Computed values

Crystal	Symmetry	Theory	Net moment [μB per atom]
trigonal IrTi4Se8	P-3m1, no. 164	r2SCAN meta-GGA	0.04